DFT results

hexagonal LaPt3Al2 (P6/mmm, no. 191) ([0001]–[11-20] shear strain: +2.25%) was studied in DFT (LDA), where its DOS near E_F (about ±0.2 eV) equals 0.330 states/eV per atom.